Computed values

MACE-MPA-0 (machine-learned potential) run on Ba5BiSbO2 (space group Cm) finished: polycrystalline transverse sound velocity = 1.620 km/s, θD^el = 163.1 K
DFT (PBEsol) run on intermetallic Nb3V4Sn2 (space group P-3m1) finished: C33 = 306.3 GPa, C44 = 54.35 GPa, Poisson's ratio (Hill) = 0.352, aggregate compressional wave velocity VP = 5.508 km/s, polycrystalline transverse sound velocity = 2.633 km/s, θD^el = 349.5 K
BLYP run on LiNbO2 (space group P63/mmc), Ir substituting for Li, 25% Ir (remark: doubtful: the moment doesn't fit the electron count, so bands are partly filled on this k-mesh) finished: M_tot per cell = 1.833 μ_B, maximum site-projected spin moment = 1.662 μ_B
DFT (LDA) run on intermetallic Ir4Ni (space group R-3m), (10-11) face, thickness t = 9.3 Å (remark: doubtful: it includes the strain energy of another functional's geometry) finished: surface energy = 3.7 J m-2
optB88-vdW run on iridium germanide Ir3Ge (space group I4/mcm), Ru_Ir center (12-fold site), doped with 16.7% ruthenium finished: electronic density of states near the Fermi level (within about 0.4 eV) = 0.928 states/eV per atom
DFT (r2SCAN) run on Cd2Hg2SeS3 (space group Cm) finished: cell parameter a = 7.317 Å, unit-cell edge length b = 4.231 Å, lattice parameter c = 13.78 Å, ρ_calc = 6.236 g/cm^3, ⟨dNN⟩ = 2.574 Å, average distance from S to its 4 nearest neighbors = 2.567 Å
DFT (LDA) run on scandium chromium telluride ScCr2Te4 (space group C2/m), (001) face, thickness t = 6.1 Å (remark: doubtful: it includes the strain energy of another functional's geometry) finished: surface energy = 0.8 J m-2
DFT (r2SCAN) run on calcium cadmium mercury germanide Ca2CdHgGe2 (space group P-4m2) finished: cell volume per atom = 24 Å³/atom
hybrid DFT (HSE06) run on scandium indium nitride Sc4InN3 (space group P63/mmc), vanadium replacing Sc (3-fold site), sublattice concentration 1/24 finished: electronic density of states near the Fermi level (within about 0.4 eV) = 0.221 states/eV per atom
SevenNet-l3i5 (machine-learned potential) run on chromium cobalt boride Cr2CoB2 (space group P4/mbm) finished: C44 = 196.5 GPa, Poisson's ratio (Hill) = 0.310, aggregate compressional wave velocity VP = 8.193 km/s, polycrystalline transverse sound velocity = 4.302 km/s, θD^el = 690.3 K
DFT (PBEsol) run on intermetallic TaW4Mo4 (space group I4/mmm), (100) face, thickness t = 18.9 Å finished: surface energy = 4.0 J m-2
DFT (r2SCAN) run on strontium scandium phosphide SrScP, film, in (100) orientation,, ≈10-Å-thick layer with the outermost Sc substituted by Zr, indices in the ordered crystal's lattice basis finished: work function = 3.3 eV
r2SCAN-L run on Ti2Sn3S4Se6 (space group Cm), two-dimensional structure, number of layers: 1 (remark: doubtful: it includes the strain energy of another functional's geometry) finished: ΔHf = -0.7 eV atom⁻¹
SevenNet-0+D3(BJ) (machine-learned potential) run on sulfur trioxide (SO3) (space group P21/c), Nb_S center, sublattice concentration 1/8 finished: substitutional energy = -2.6 eV
DFT (PBEsol) run on barium tin oxide BaSn2O3 (space group C2/c), (110) face, thickness t = 5.0 Å finished: EA = 2.8 eV
DFT (PBEsol) run on Cd3ZnS2Se2 (space group Cmm2), neutral Zn-on-Cd antisite (site 1 of 2), 32-atom cell, from the pure elements finished: defect formation enthalpy ΔHf = -0.2 eV
DFT (PBEsol) run on SnSSe, Sb substituting for S in a sheet, 1 in 12 (remark: doubtful) finished: EA = 5.7 eV
optB86b-vdW run on zinc zirconium fluoride Zn2ZrF8 (space group C2/m) finished: calculated Eg^dir = 5.008 eV
SCAN+rVV10 run on beta-Ti3Au finished: electronic density of states near the Fermi level (within about 0.4 eV) = 0.947 states/eV per atom
HSE12s run on intermetallic Ta8AgAu3 (space group P1) finished: calculated band gap = 0.0 eV
DFT (PBEsol) run on InGa2B2P5 (space group R3m), Te substituting for P (site 5 of 5), 1 in 15 finished: substitutional energy = 1.8 eV
DFT (r2SCAN) run on manganese zinc iron oxide MnZnFe4O8 (space group F-43m), neutral V_O center (next to 3 Fe and 1 Mn), 28-atom supercell finished: electronic density of states near the Fermi level (within about 0.4 eV) = 0.249 states/eV per atom, spin polarisation of the electronic states near the Fermi level = -72.62 %, M_tot per cell = 48 μ_B, maximum site-projected spin moment = 4.262 μ_B
DFT (PBEsol) run on intermetallic Ca2Ag (space group P-62m), (10-10) face, thickness t = 7.1 Å finished: work function = 2.8 eV
DSH run on CaB2S4 (space group Cc), neutral V_S center (site 2 of 4), 42-atom supercell finished: calculated largest gap near EF = 4.069 eV, calculated HOMO-LUMO energy gap ΔEHL = 4.069 eV